Computed values

r²SCAN run on β-Ga₂O₃ (space group C2/m), defect pair of a hafnium substitutional on gallium and a lithium substitutional on gallium, charge -1, on the Ga site with 6 O at 1.94 to 2.07 Å finished: Bader effective charge of an individual O atom at a distance of 1.3 Å from the defect center = -1.28 e, Bader effective charge of an individual O atom at a distance of 1.6 Å from the defect center = -1.32 e, Bader effective charge of an individual O atom at a distance of 2.4 Å from the defect center = -1.30 e, Bader effective charge of an individual O atom at a distance of 2.5 Å from the defect center = -1.31 e, Bader effective charge of an individual O atom at a distance of 2.6 Å from the defect center = -1.32 e, Bader effective charge of an individual O atom at a distance of 2.7 Å from the defect center = -1.34 e
r2SCAN+rVV10 run on clean GaN(10-10) surface, reaction PH3(g) → PH2* + H* (dissociative adsorption; PH2 goes to the Ga atom and H to the N atom) at two bonded surface atoms (bare Ga and bare N), 1.32 nm² cell finished: product-state bond length of the newly formed P–Ga bond = 2.32 Å, product-state bond length of the newly formed H–N bond = 1.02 Å
r2SCAN-D4/SMD//B3LYP-D4 with 12 explicit outer waters run on aqueous half-reaction [VO2F(OH)]⁻ + H2O + e⁻ ⇌ [VOF(OH)3]²⁻ (remark: the method's mean absolute error on like measurements is 0.30 V) finished: E⁰ vs. standard hydrogen electrode = -0.31 V
r2SCAN+rVV10 run on fluorinated α-Al2O3(1-102), with 8.2 terminal F and 8.2 bridging F per nm², band of the Al-F stretch of F bonded to Al (the higher in wavenumber of 2 such; one mode per cell), 1.2 nm² cell (remark: not checked against measurements) finished: out-of-plane IR intensity per cell = 610 km/mol
optB88-vdW//rev-vdW-DF2 run on elementary step CHOH* + * → COH* + H* on Ir(100) (remark: the same calculation in rev-vdW-DF2 missed its lab check) finished: energy barrier for the surface reaction from the adsorbed initial state = 0.56 eV
LAK ΔSCF on r2SCAN geometries run on amorphous In-Zn mixed oxide with a molar In-to-Zn ratio of 1:1, O atom (neighbours Zn at 1.92 Å (which has 4 O), Zn at 1.98 Å (4 O), In at 2.12 Å (5 O), In at 2.53 Å (5 O); 2.38 Å from the defect) at an O vacancy with one H 4.1 Å away (charge -1; as H on metal; the missing O was bonded to 2 In and 2 Zn; the metals nearest to the vacant site are Zn at 1.6 Å, In at 1.8 Å, In at 2.5 Å, In at 3.1 Å and Zn at 3.3 Å) (remark: not checked against measurements; a learned potential made the glass; metals trap two of the electrons, and in HSE06 such forms are almost never as stable as charge +1; without the cell's charged background, about 0.2 eV higher per unit of positive charge) finished: O 1s binding energy relative to the average for oxygen in the defect-free film = -0.54 eV
rev-vdW-DF2//r2SCAN+rVV10 run on α-quartz SiO2(10-10) with 7.6 vicinal silanols per nm², after adsorbing 3.1 HF per nm², 1.31 nm² cell finished: vacuum level offset between the modified and unmodified surfaces (modified minus unmodified), referenced to the bulk-like region of the slab = -0.33 eV
r2SCAN+rVV10 on rev-vdW-DF2 geometries run on adsorbate-free Rh(111) surface, ordered monolayer of the carboxylic acid C3H6O2 (R-COOH → RCOO* + ½ H2, R = ethyl) (remark: this kind of calculation missed its lab check) finished: molecular areal density of lowest energy per molecule (candidates 4.02, 4.6 and 5.36) = 4.60 molecules/nm²
HSE06 ΔSCF on r2SCAN geometries run on amorphous In-Ga oxide (In:Ga = 2:1), In atom (with a share of the trapped electrons; neighbours O at 2.17, 2.21, 2.26, 2.32 and 2.36 Å; nearest metal In at 2.87 Å; 2.81 Å from the defect) at interstitial H (charge -1; as a hydroxyl; nearest metals Ga at 2.4 Å, In at 2.5 Å, In at 2.7 Å, In at 2.7 Å and In at 2.8 Å) (remark: not checked against measurements; a learned potential made the glass; metals trap two of the electrons, and in HSE06 such forms are almost never as stable as charge +1; without the cell's charged background, about 0.2 eV higher per unit of positive charge) finished: In 3d binding energy relative to the average for indium in the defect-free film = -0.40 eV
r²SCAN run on AlN (space group P6₃mc), interstitial lithium at an a-type threading edge dislocation (TED), Burgers vector 1/3⟨11-20⟩, line along [0001], glide plane (1-100), core structure: 4 ring, one defect per 10.0 Å of line finished: shortest bond length of Li at the dislocation core in the +1 charge state = 1.85 Å, net atomic charge of Li at the dislocation core from Löwdin population analysis, charge state +1 = 0.80 e, distance of the lowest-energy site from the dislocation core centre, charge state +1 = 1.5 Å, excess Voronoi volume of its most stable site in the clean dislocation core, for charge state +1 = 8.7 %
transition-state theory on HSE06-D3(BJ)//r2SCAN+rVV10 run on OH-terminated amorphous Ta₂O₅ (4.7 OH nm⁻²), reaction O-TaCl4* + H2O → O-TaCl3(OH)* + HCl (co-reactant's ligand exchange; following O-H* + TaCl5 → O-TaCl4* + HCl; the grafted Ta is bonded to one O of the surface; one surface proton has also moved), 1.27 nm² cell (remark: r2SCAN+rVV10 missed its lab check on barriers; one patch of a glass that a learned potential made; the barrier may be largely the molecule's release from another site; the products lie above the transition state; the reference surface relaxed to a lower form) finished: base-10 logarithm of the forward reaction rate (s⁻¹ per vacant site) for the gaseous reactant at 1 Torr and 200 °C = 0.8, base-10 logarithm of the forward reaction rate (s⁻¹ per vacant site) for the gaseous reactant at 1 Torr and 300 °C = 1.0, base-10 logarithm of the forward reaction rate (s⁻¹ per vacant site) for the gaseous reactant at 1 Torr and 400 °C = 1.1, base-10 log of the elementary-step rate constant, in s⁻¹, from the adsorbed initial state at 100 °C = -0.1, base-10 log of the elementary-step rate constant, in s⁻¹, from the adsorbed initial state at 200 °C = 2.5, base-10 log of the elementary-step rate constant, in s⁻¹, from the adsorbed initial state at 300 °C = 4.1
r²SCAN run on CsCl-type RuAl Σ3 (111)[1-10] symmetric tilt boundary with Ta replacing Ru, 3.24 solute atoms per nm² finished: min. Ta-Ru interatomic distance, d_min = 2.38 Å, min. Ta-Al interatomic distance, d_min = 2.70 Å, q_Bader(Ta solute) = 0.72 e, GB expansion along the plane normal, referenced to the clean GB = 0.14 Å
HSE run on m-phase ZrO₂ (P21/c), Mg dopant at 3.12% of cation sites, O vacancies at 1.56% (charge-compensating) and 1.56% (uncompensated) of O sites, stress-free, one quasi-random Zr31MgO62 cell (remark: not checked against measurements) finished: calculated E_gap (counting any defect levels) = 2.43 eV
transition-state theory on RPBE with PBEsol's prefactor run on single Ru atom adsorbed at a close-packed step of Nb(110) (remark: the same calculation in r2SCAN+rVV10 missed its lab check on barriers; the adatom is metastable, as it's lower once it enters or rearranges the surface; the slab's magnetism may be an artefact) finished: per-path rate constant for interlayer hopping down the step at 25 °C = 2.5e-12 s⁻¹, per-path rate constant for interlayer hopping down the step at 100 °C = 1.5e-07 s⁻¹, per-path rate constant for interlayer hopping down the step at 250 °C = 0.041 s⁻¹, per-path rate constant for interlayer hopping down the step at 400 °C = 43 s⁻¹
harmonic transition-state theory on RPBE//rev-vdW-DF2 run on the reaction SiH2I2* → SiH2I* + I* on Si-terminated tetragonal MoSi2(112) precovered with 19.4 Mo per nm², 1.24 nm² cell (remark: the surface itself rearranges; the layer rearranges into a lower form than its reference; an adsorbed state may be short-lived; the path may rise further; only an estimate, as no saddle converged; may be too fast, as any rise to the separated fragments isn't counted; a reactant or product has no intact minimum; further bonds break past the saddle) finished: log10 of the reverse rate constant in s⁻¹ at 300 °C, per site at unit coverages = -20.2
G0W0@ωB97X-D3(BJ)//ωB97X-D3(BJ) run on gaseous V(NtBu)F3, name: (tert-butylimido)trifluorovanadium (remark: not checked against measurements) finished: E_B of occupied level 13 (numbered from the HOMO, degenerate levels grouped) = 18.7 eV, E_B of occupied level 14 (numbered from the HOMO, degenerate levels grouped) = 23.1 eV, E_B of occupied level 15 (numbered from the HOMO, degenerate levels grouped) = 23.9 eV, E_B of occupied level 16 (numbered from the HOMO, degenerate levels grouped) = 27.8 eV, E_B of occupied level 17 (numbered from the HOMO, degenerate levels grouped) = 35.5 eV
RPBE//r2SCAN+rVV10 run on F adsorbed on clean GaAs(110), coverage 3.0 nm⁻², reaction HF(g) → F(surface) + 1/2 H2(g), 1.35 nm² cell (remark: r2SCAN+rVV10 missed its lab check on metals; a rebuilt layer, which a real surface needn't reach) finished: mean reaction energy between zero coverage and this coverage = -0.53 eV
r2SCAN molecular dynamics run on adsorbate-free Cu(111), one impact of a neutral 35 eV Ar atom, incident along the normal, aimed at a point 0.1 Å from the middle of the widest gap between the top atoms, on a line that passes 1.36 Å from Cu at the top and 1.47 Å from Cu at the top, slab at 0 K, depths below the host's highest atom, negative above it (remark: one trajectory, not a mean) finished: projectile depth d(t = 27.8 fs) = -0.50 Å, projectile depth d(t = 41.2 fs) = 0.23 Å, projectile depth d(t = 113.6 fs) = 0.21 Å, projectile depth d(t = 158.6 fs) = -1.08 Å, projectile depth d(t = 197.5 fs) = -2.38 Å, projectile depth d(t = 235.5 fs) = -3.68 Å
r2SCAN+rVV10 run on Si₀.₅Ge₀.₅(100) with all dimers as OH–Si–Ge–H, alternating in orientation along the row, surface O atom (bonded to Si, and to Zr of the adsorbate; 0.1 Å above the adsorbate-free surface's top heavy atom) beside reacted ZrCp(NMe2)3 (turned into C11H24N3Zr (with H from the slab, on O)), coverage 0.82 per nm² (remark: one random arrangement of the alloy; other products may be lower) finished: r(O-Si) = 1.61 Å, substrate–adsorbate bond distance d(O–Zr) = 2.08 Å
r2SCAN+rVV10 run on SiN:H (Si-rich, amorphous, H content 13 at.%, model Si₅₂N₅₆H₁₆), one triplet O2 molecule, at one cell's lowest site, centred 2.57 Å from the nearest atom of the undisturbed glass, closest contact O to H 2.53 Å, at rest (remark: the glass is a bond-switching model; the search can miss sites where the gas takes an electron or reacts) finished: guest harm. vib. freq. (highest, glass fixed) = 1590 1/cm, 2nd highest harmonic frequency of the guest (host atoms fixed) = 140 1/cm, harmonic vibrational frequency of the guest's 3rd highest mode with the glass atoms frozen = 100 1/cm, harmonic vibrational frequency of the guest's 4th highest mode with the glass atoms frozen = 90 1/cm, harmonic vibrational frequency of the guest's 5th highest mode with the glass atoms frozen = 80 1/cm, harmonic vibrational frequency of the guest's 6th highest mode with the glass atoms frozen = 50 1/cm
r2SCAN+rVV10//rev-vdW-DF2 run on reaction Ni(CH2CHCH2)(Cp)* → Ni(CH2CHCH)(Cp)* + H* on Ni-terminated δ-Ni2Si(100) (axes b < a < c) precovered with 3.8 Cl per nm², 1.05 nm² cell (remark: the same calculation in rev-vdW-DF2 missed its lab check on clean surfaces' barriers; the barrier may be too high, as the path starts above the reactants' lowest state; the layer rearranges into a higher form than its reference, and a lower one may exist; it binds differently on the clean surface) finished: coverage-induced shift of the transition-state energy from its clean-surface value, both relative to the gas phase = 1.02 eV
PBEsol ΔSCF on r2SCAN+rVV10 geometries run on bare Ru(0001), C atom (bonded to H, 2 C and Mo, and to Ru of the surface; C-C 1.43 Å, C-Mo 2.38 Å, C-surface Ru 2.49 Å) of intact adsorbed Mo(C6H6)2, coverage 0.99 per nm² (remark: not checked against measurements; partly dissociated, with a bond stretched by over 18%; at best metastable, as a reacted form is lower) finished: core-level C 1s binding-energy shift (relative to C bonded to H, 2 C and Mo in gaseous Mo(C6H6)2, after adding the adsorbate-free surface's work function) = -0.22 eV
GGA-PBEsol run on a 4-atom Mn cluster on monolayer MoSe2, lowest form found, unreacted with the surface (remark: the same calculation in r2SCAN+rVV10 missed its lab check) finished: island binding energy per atom with respect to well-separated adatoms (> 0 if bound) = 0.98 eV, E_b = (E_slab + n E_atom − E_cluster/slab)/n = 2.08 eV
r²SCAN run on amorphous Ga-Zn mixed oxide with a molar Ga-to-Zn ratio of 1:1, O atom (bonded to 3 Ga; 3.60 Å from the defect) at interstitial H (charge +1; as a hydroxyl; nearest metals Zn at 2.3 Å, Ga at 2.6 Å, Ga at 2.6 Å, Zn at 2.6 Å and Zn at 2.7 Å) (remark: such values missed their lab check; a learned potential made the glass) finished: electric quadrupole coupling constant C_Q of the O-17 nucleus = 6.28 MHz, asymmetry parameter of the nuclear quadrupole interaction = 0.26